Task: estimate the r2SCAN+rVV10 result for an isolated slab with 6 metal-atom layers built from bulk antipolar Pbca ZrO2 in the (001) orientation (orientation indexed to a 10.1 × 5.3 × 5.1 Å cell, clean slab, 1 substitutional Ge at Zr sites in each 53 Å² lateral cell, dopants one cation layer below the surface) (remark: this method missed its lab check).
Answer: segregation energy from the film's middle (negative if favorable) -0.664 eV per Ge